Simulation summary

* chalcopyrite silver aluminum diselenide: PET-OMAD-S (machine-learned potential) elastic constant C44 11.45 GPa, Poisson's ratio (Hill average) 0.397, longitudinal speed of sound in a polycrystal 3.897 km/s, transverse speed of sound in a polycrystal 1.611 km/s, elastic Debye temperature 188.0 K